Computed values

K2VBr6(001) surface [C2/m], thickness t = 17.8 Å / HSE06 hybrid DFT / calculated band gap E_g 1.84 eV
delta-manganese(II) orthogermanate / PBEsol+DMFT (remark: not the ground state) / calculated band gap E_g 3.25 eV
ordered Ta0.2Nb0.8Mn(101) surface [P4/mmm], thickness t = 5.9 Å / DFT (PBEsol) / calculated band gap E_g 0.00 eV
Co3Si2Ge [P-3m1] / HSE06 hybrid DFT / calculated band gap E_g 0.00 eV